{"formula": "orthorhombic SeSnSrTe", "sg": "#25", "case": "neutral Sn on the Te site, relative to the pure elements, supercell of 32 atoms", "xc": "SevenNet-0 (machine-learned potential)", "formation energy [eV]": 2.09}
{"formula": "Nb2WAlC2", "sg": "P63mc", "case": "neutral Al-on-W antisite, 48-atom cell, from the pure elements", "xc": "DFT (PBEsol)", "formation energy [eV]": 0.70}
{"formula": "trigonal C3HfN3Nb5", "sg": "#156", "case": "neutral C monovacancy (site 3 of 3), relative to the pure elements, supercell of 48 atoms", "xc": "SevenNet-0 (machine-learned potential)", "formation energy [eV]": 0.49}
{"formula": "rhombohedral Al2Ga2N3P", "sg": "#160", "case": "neutral N monovacancy (site 3 of 3), relative to the pure elements, supercell of 32 atoms", "xc": "DFT-LDA", "remark": "doubtful: it includes the strain energy of another functional's geometry", "formation energy [eV]": 4.19}
{"formula": "triclinic AsGa4In3Sb6", "sg": "#1", "case": "neutral As on the Ga site (site 1 of 4), relative to the pure elements, supercell of 28 atoms", "xc": "TM", "remark": "doubtful: it includes the strain energy of another functional's geometry", "formation energy [eV]": 1.32}
{"formula": "tetragonal Al4Ca3Pd4", "sg": "#121", "case": "neutral Al on the Pd site, relative to the pure elements, supercell of 33 atoms", "xc": "PET-MAD-S 1.6 (machine-learned potential)", "formation energy [eV]": 1.31}
{"formula": "La3PtSi3", "sg": "P-1", "case": "neutral Si vacancy (next to 2 Si), 28-atom cell, from the pure elements", "xc": "DFT (r2SCAN)", "formation energy [eV]": 2.32}
{"formula": "trigonal Al3InN6Sc2", "sg": "#164", "case": "neutral Sc on the Al site (site 2 of 2), relative to the pure elements, supercell of 48 atoms", "xc": "DFT (r2SCAN)", "formation energy [eV]": -1.18}
{"formula": "orthorhombic Al5PSb4", "sg": "#44", "case": "neutral Sb on the Al site (next to 2 P and 2 Sb), relative to the pure elements, supercell of 70 atoms", "xc": "vdW-DF-cx", "remark": "doubtful: it includes the strain energy of another functional's geometry", "formation energy [eV]": 1.30}
{"formula": "Hf4VC5", "sg": "R-3m", "case": "neutral V-on-Hf antisite (site 2 of 2), 30-atom cell, from the pure elements", "xc": "hybrid DFT (HSE06)", "remark": "doubtful: it includes the strain energy of another functional's geometry", "formation energy [eV]": 1.80}
{"formula": "monoclinic Al2As3Ga6Sb5", "sg": "#6", "case": "neutral Ga monovacancy (site 2 of 6), relative to the pure elements, supercell of 32 atoms", "xc": "DFT (PBEsol)", "remark": "doubtful", "formation energy [eV]": 1.99}
{"formula": "rhombohedral Mo4NbTa2Ti", "sg": "#166", "case": "neutral Ti on the Ta site, relative to the pure elements, supercell of 32 atoms", "xc": "hybrid DFT (HSE06)", "remark": "doubtful: it includes the strain energy of another functional's geometry", "formation energy [eV]": 0.61}
{"formula": "monoclinic AlTa6W5", "sg": "#12", "case": "neutral Ta monovacancy (next to 1 Al, 6 Ta and 7 W), relative to the pure elements, supercell of 24 atoms", "xc": "hybrid DFT (HSE06)", "remark": "doubtful: it includes the strain energy of another functional's geometry", "formation energy [eV]": 5.32}
{"formula": "tetragonal AgAu5Ga2", "sg": "#140", "case": "neutral Au monovacancy (6-fold site), relative to the pure elements, supercell of 32 atoms", "xc": "hybrid DFT (HSE06)", "remark": "doubtful: it includes the strain energy of another functional's geometry", "formation energy [eV]": 0.22}
{"formula": "orthorhombic BaLa2O4", "sg": "#63", "case": "neutral native Ba interstitial, relative to the pure elements, supercell of 28 atoms", "xc": "PBEsol+D3(BJ)", "remark": "doubtful: it includes the strain energy of another functional's geometry", "formation energy [eV]": 3.42}
{"formula": "monoclinic Ge4Pt4Y3", "sg": "#12", "case": "neutral native Y interstitial, relative to the pure elements, supercell of 33 atoms", "xc": "hybrid DFT (HSE06)", "remark": "doubtful: it includes the strain energy of another functional's geometry", "formation energy [eV]": 2.55}
{"formula": "orthorhombic N5Nb3TaV", "sg": "#38", "case": "neutral Nb monovacancy (site 3 of 3), relative to the pure elements, supercell of 50 atoms", "xc": "DFT (PBEsol)", "formation energy [eV]": 4.02}
{"formula": "tetragonal CoMo2Ti3", "sg": "#123", "case": "neutral Ti on the Co site, relative to the pure elements, supercell of 24 atoms", "xc": "PET-OMat-S (machine-learned potential)", "formation energy [eV]": 1.22}
{"formula": "monoclinic HfN5Ti3V", "sg": "#8", "case": "neutral H interstitial, relative to the pure elements, supercell of 30 atoms", "xc": "DFT (PBEsol)", "formation energy [eV]": 1.93}
{"formula": "orthorhombic Cd3SSe3Zn", "sg": "#38", "case": "neutral Cd monovacancy (next to 1 S and 3 Se), relative to the pure elements, supercell of 32 atoms", "xc": "DFT (PBEsol)", "formation energy [eV]": 3.39}
{"formula": "In5AlAs2Sb4", "sg": "Pm", "case": "neutral In vacancy (site 4 of 5), 24-atom cell, from the pure elements", "xc": "r2SCAN+D3(BJ)-ATM", "remark": "doubtful", "formation energy [eV]": 3.37}
{"formula": "cubic Co2Rh", "sg": "#227", "case": "neutral Rh monovacancy, Co-rich case, periodic cell with 24 atoms", "xc": "hybrid DFT (HSE06)", "remark": "doubtful: it includes the strain energy of another functional's geometry", "formation energy [eV]": 1.86}
{"formula": "In3Au3PdSn2", "sg": "P3m1", "case": "neutral In vacancy (6-fold site), 36-atom cell, from the pure elements", "xc": "DFT (r2SCAN)", "remark": "doubtful", "formation energy [eV]": 1.22}
{"formula": "monoclinic Mo3S3Se5W", "sg": "#8", "case": "neutral S on the Mo site (next to 2 S and 4 Se), relative to the pure elements, supercell of 24 atoms", "xc": "HSE06+D3(BJ)", "remark": "doubtful: it includes the strain energy of another functional's geometry", "formation energy [eV]": 5.73}
{"formula": "rhombohedral BiKLi6O6", "sg": "#166", "case": "neutral Li monovacancy, relative to the pure elements, supercell of 28 atoms", "xc": "DFT (PBEsol)", "formation energy [eV]": 4.41}
{"formula": "cubic CrF6Rb2", "sg": "#225", "case": "neutral native Rb interstitial, relative to the pure elements, supercell of 36 atoms", "xc": "optB88-vdW", "remark": "doubtful: it includes the strain energy of another functional's geometry", "formation energy [eV]": -3.55}
{"formula": "monoclinic Al2InN6Sc3", "sg": "#12", "case": "neutral Al monovacancy, relative to the pure elements, supercell of 36 atoms", "xc": "DFT-LDA", "remark": "doubtful: it includes the strain energy of another functional's geometry", "formation energy [eV]": 7.76}
{"formula": "monoclinic RuSiTa", "sg": "#11", "case": "neutral Ta monovacancy (next to 7 Ru and 5 Si), relative to the pure elements, supercell of 36 atoms", "xc": "DFT (r2SCAN)", "formation energy [eV]": 3.20}
{"formula": "monoclinic Co3Si5Zr2", "sg": "#15", "case": "neutral Co on the Si site (site 2 of 3), relative to the pure elements, supercell of 40 atoms", "xc": "SevenNet-l3i5 (machine-learned potential)", "formation energy [eV]": 0.05}
{"formula": "CdHgZn6Te8", "sg": "Cm", "case": "neutral Te vacancy (site 2 of 8), 32-atom cell, from the pure elements", "xc": "hybrid DFT (HSE06)", "formation energy [eV]": 3.23}
{"formula": "Cd8Se5Te3", "sg": "P3m1", "case": "neutral Se vacancy (site 3 of 5), 48-atom cell, from the pure elements", "xc": "hybrid DFT (HSE06)", "formation energy [eV]": 3.16}
{"formula": "hexagonal AlCu6Mg", "sg": "#187", "case": "neutral Cu monovacancy (site 2 of 2), relative to the pure elements, supercell of 24 atoms", "xc": "MACE-MPA-0 (machine-learned potential)", "formation energy [eV]": 0.84}